DFT results

crystal, symmetry, case, theory, result
CaO2, C2/c, +1% axial strain in the [010] direction, r2SCAN, longest distance from O to its first shell of neighbours 1.490 Å; mean transverse strain -0.278 %
HfZr2TiO8, Pm, +1% biaxial strain in the (001) plane, r2SCAN, longest distance from O to its first shell of neighbours 2.159 Å; strain normal to the (001) plane -1.576 %
KNa2PO3S, Cm, -0.5% (001) biaxial strain, r2SCAN, longest distance from O to its first shell of neighbours 1.536 Å; strain normal to the (001) plane 0.324 %
Ca3CdO4, Pmmm, -, r2SCAN, longest distance from O to its first shell of neighbours 2.399 Å
CO2, Pnma, P = 1 GPa, r2SCAN+D3(BJ), longest distance from O to its first shell of neighbours 1.160 Å; change in volume -7.978 %
CaNb2O6, C2/m, -0.5% biaxial strain in the (001) plane, r2SCAN, longest distance from O to its first shell of neighbours 2.231 Å; strain normal to the (001) plane 0.504 %
Lu2InSn3O6, C2/m, -2% biaxial strain in the (010) plane, r2SCAN, longest distance from O to its first shell of neighbours 2.253 Å; strain normal to the (010) plane 1.770 %
Ba2SrO3, Cmcm, P = 1.5 GPa, r2SCAN, longest distance from O to its first shell of neighbours 2.788 Å; change in volume -1.838 %
SeOF2, P1, P = 3 GPa, rVV10, longest distance from O to its first shell of neighbours 1.619 Å; change in volume -14.75 %
Ba2WO5, Pnma, +2% axial strain in the [001] direction, r2SCAN, longest distance from O to its first shell of neighbours 2.080 Å; mean transverse strain -0.556 %
β-TaNO, P21/c, -0.8% biaxial strain in the (010) plane, r2SCAN, longest distance from O to its first shell of neighbours 2.154 Å; strain normal to the (010) plane 0.538 %
AgAlO2, Pna21, -1.2% (001) biaxial strain, r2SCAN, longest distance from O to its first shell of neighbours 1.758 Å; strain normal to the (001) plane 1.195 %
paramontroseite VO2, -, -, r2SCAN, longest distance from O to its first shell of neighbours 2.085 Å
SrV2O6, C2/m, P = 4 GPa, r2SCAN, longest distance from O to its first shell of neighbours 2.068 Å; change in volume -4.945 %
Sr2OI2, Ibam, -1% (100) biaxial strain, r2SCAN, longest distance from O to its first shell of neighbours 2.374 Å; strain normal to the (100) plane 1.801 %
theta-Al2O3, C2/m, at 6 GPa, r2SCAN, longest distance from O to its first shell of neighbours 1.975 Å; change in volume -2.735 %